First-principles data

TlCdIrH₆ in P312, No. 149 by r2SCAN -> energy offset between the first and second valence bands 0.25 eV
TaLiK₂O₄ in I4̄, No. 82 by r2SCAN -> energy offset between the first and second valence bands 0.00 eV
Pm₂PrNa₃S₆ in C2/m, No. 12 by r2SCAN -> energy offset between the first and second valence bands 0.00 eV
ZnAu₂S₄O₁₆ in Fdd2, No. 43 by r2SCAN -> energy offset between the first and second valence bands 0.00 eV
C₁₂H₁₄CdI₂N₂ in C2/c, No. 15 by r2SCAN+rVV10 -> energy offset between the first and second valence bands 0.00 eV
GaCdAgF₆ in P3̄1c, No. 163 by r2SCAN -> energy offset between the first and second valence bands 0.00 eV
Pb₃Na₂Cl₈ in C2/m, No. 12 by r2SCAN+rVV10 -> energy offset between the first and second valence bands 0.06 eV
AgK₃S₂ in R3̄c, No. 167 by r2SCAN+rVV10 -> energy offset between the first and second valence bands 0.00 eV
Mg₂AtBr₃ in P3̄m1, No. 164 by r2SCAN+rVV10 -> energy offset between the first and second valence bands 0.00 eV
BiAsTe₃ in P2₁/m, No. 11 by r2SCAN+rVV10 -> energy offset between the first and second valence bands 0.16 eV
LiBr₃ in R3̄m, No. 166 by r2SCAN+rVV10 -> energy offset between the first and second valence bands 0.00 eV
C₁₂H₁₀CdN₂O₈ in P2/c, No. 13 by r2SCAN+rVV10 -> energy offset between the first and second valence bands 0.00 eV
Ga2Sn2Se5 in Pna21 by r2SCAN+rVV10 -> energy offset between the first and second valence bands 0.09 eV
ThLi₈O₆ in R3̄, No. 148 by r2SCAN -> energy offset between the first and second valence bands 0.13 eV
NaTaAs₂O₈ in C2/m, No. 12 by r2SCAN -> energy offset between the first and second valence bands 0.54 eV
Rb2HgI2F2 in I4/mmm by r2SCAN+rVV10 -> energy offset between the first and second valence bands 0.00 eV